Calculated properties

We ran B3LYP-D4/C-PCM on aqueous silicon–silicon bond oxidation in the SiH(SiH$_{3}$)$_{2}$–SiH$_{3}$ cluster model of Si with peracetic acid as the oxidizer (etchant conc. 1 M, single-step oxidation, 3 added explicit H₂O) (remark: this method missed its lab check) and found that its increase in Gibbs energy at 25 °C across the pair of points setting the barrier in ωB97M-V is 103.3 kJ mol⁻¹. When the 24 Zn atoms in amorphous Ga-Zn oxide (Ga:Zn = 2:1) (defect-free, quenched sample 2) is calculated with LAK on r2SCAN geometries (remark: such values missed their lab check; a learned potential made the glass), the mean absolute ⁶⁷Zn quadrupolar coupling constant C_Q over all sites is 25.6 MHz, the mean absolute value of C_Q (e²qQ/h) for ⁶⁷Zn in the 18 ZnO4 polyhedra is 24.8 MHz and the mean absolute value of C_Q (e²qQ/h) for ⁶⁷Zn in the 5 ZnO5 polyhedra is 21.2 MHz. We ran PBEsol on interstitial Cu at the Σ19 (331)[1-10] symmetric tilt grain boundary in diamond-cubic Si (charge +1, GB area of 0.97 nm² per solute atom) (remark: not checked against measurements; no finite-size charge correction) and found that its solute binding energy at the most stable site relative to an interstitial site in bulk Si, negative if bound is -0.15 eV. We ran r2SCAN+rVV10 on tetrakis(tert-butoxo)hafnium adsorbed on a full inhibitor layer of acetic acid (bound by AcOH → C2H3O2* + ½ H2; 6.7 per nm²), less one molecule per cell, on bare Cu(111) (1.48 nm² cell) and found that its nearest-neighbour distance from the molecule's H to inhibitor O is 2.40 angstrom, its vertical position of the precursor's Hf atom relative to the topmost non-hydrogen atom of the unperturbed layer, positive above is 3.4 angstrom and its net QTAIM (Bader) charge of the adsorbed species is 0.01 e. When the reaction SiBr3Cl* → SiBr2Cl* + Br* on Si-terminated C49-TiSi2(021) (axes a < c < b) is calculated with rev-vdW-DF2 (remark: this method missed its lab check; DFT didn't follow the whole path), the activation energy (E$_{a}$) relative to the adsorbed reactant state is 0.42 eV and the apparent activation energy relative to the gas-phase reactant is -0.02 eV. When In_Ga at the ISF on the (111) plane in GaSb (space group F$\bar{4}$3m, cubic) (net charge 0 e) is calculated with r2SCAN (remark: not checked against measurements), the segregation energy at the site closest to the fault plane (negative = bound) is -0.033 eV and the Δγ per 1% of sites (dilute random solution estimate) is -0.2 mJ/m². When W(110) with adsorbed HN(CH$_{3}$)$_{2}$ is calculated with detailed balance with unit sticking on r2SCAN+rVV10//rev-vdW-DF2 (remark: the same calculation in rev-vdW-DF2 missed its lab check on binding energies), the log10 of the desorption rate constant in s⁻¹ at 200 °C is 1.2, the log10 of the desorption rate constant in s⁻¹ at 300 °C is 3.9 and the log10 of the desorption rate constant in s⁻¹ at 400 °C is 5.8. We ran rev-vdW-DF2//r2SCAN+rVV10 on the removal of one surface atom as GeF4(g) on originally adsorbate-free Ge(100) with buckled dimer rows in p(2×2) order, with 12.5 F nm⁻² added by adsorption (1.28 nm² surface cell) (remark: not checked against measurements; a rebuilt layer, which a real surface needn't reach; an upper bound) and found that its E$_{rem}$, lowest value among the sites found, any ligands sourced from the surface is 1.31 eV. We ran r2SCAN on an O atom (bonded to 4 Ga at 1.90 to 2.10 Å) in amorphous Ga2O3 (defect-free, quenched sample 1) (remark: such values missed their lab check; a learned potential made the glass) and found that its ¹⁷O QCC (C_Q) is -4.39 MHz and its EFG asymmetry parameter η is 0.43. We ran rev-vdW-DF2 on the band of the Si-O stretch of O bonded to In and Si (one mode per cell) at the reacting site after the step O-H* + InMe3 → O-InMe2* + CH4 on α-cristobalite SiO2(101) with 4.9 single silanols per nm² (1.6 nm² cell) (remark: the product may have lower forms) and found that its mean internuclear distance r of the bonds taking part in the stretch is 1.607 angstrom. When Si$_{Hf}$ in ZrHfO$_{4}$ (space group Pc, monoclinic) (polar orthorhombic phase, Hf and Zr in alternate (001) planes, charge -1, spin 1/2, about C1 symmetry, nucleus: O with 1 Si at 1.69 Å and 2 Zr at 2.09 to 2.27 Å, 1.69 Å from the atom with the most spin) is calculated with HSE06, the isotropic ¹⁷O HFCC is -36.3 MHz, the anisotropic ¹⁷O hyperfine coupling constant b (A∥ = a + 2b) is -6.49 MHz, the ¹⁷O nuclear quadrupole coupling e²Qq/h is -3.41 MHz, the EFG asymmetry parameter η is 0.86, the net spin within the atom's Voronoi cell is 0.040 electrons and the PAW-sphere s spin population of the atom is 0.004 electrons. We ran ωB97M(2)//PBE0-D3(BJ) on the gas-phase reaction Zr(CH3)2Cp2 → Zr(CH2)Cp2 + CH4 (remark: the same calculation in ωB97M-V missed its lab check on main-group barriers) and found that its activation enthalpy of an individual reaction step at 298 K is 159.6 kJ mol⁻¹.